* Hf2Pd2In [No. 127]: r2SCAN meta-GGA unscreened Drude plasma frequency ħω_p 3.95 eV, minimum unscreened ħω_p over polarizations 2.53 eV, lowest plasmon energy 13.66 eV, solar energy absorption of an opaque layer 43 %, visible light transmittance of a 10 nm film 22 %, spectral extent of optical hyperbolicity 0.00 eV
* Sc5Nb [No. 65]: r2SCAN meta-GGA unscreened Drude plasma frequency ħω_p 2.38 eV, minimum unscreened ħω_p over polarizations 2.08 eV, lowest plasmon energy 14.12 eV, LSPR quality factor −ε′/ε″ (λ = 633 nm) 0.27, solar energy absorption of an opaque layer 41 %, visible light transmittance of a 10 nm film 30 %